First-principles data

crystal & symmetry & case & method & result \\
\hline
Rh-Au-Zn compound RhAu2Zn3 & #123 & (100) facet, top layer RhAu2, then 3 Zn and, on the other side, top layer 3 Zn, then RhAu2 & r²SCAN & mean surface energy 1.46 J/m²; mean tensile surface stress averaged over directions 1.3 N/m \\
La2Al3Ge4 (lanthanum aluminum germanide) & #64 & (001) facet, top layer Al, then Ge and, on the other side, top layer Ge, then La & r²SCAN & mean surface energy 0.87 J/m²; mean tensile surface stress averaged over directions 1.5 N/m \\
TiV3O9 (titanium vanadium oxide) & #15 & (110) facet, top layer O, then O and O and, on the other side, top layer O, then V & r²SCAN & mean surface energy 0.63 J/m²; mean tensile surface stress averaged over directions 0.6 N/m \\
Cu2GaBS4 & I-4 & (102) surface, ending in S over Cu2GaBS2 & r²SCAN & mean surface energy 0.53 J/m²; filled surface states above valence top 0.27 eV; empty surface states below conduction bottom 0.85 eV; mean tensile surface stress averaged over directions 0.2 N/m \\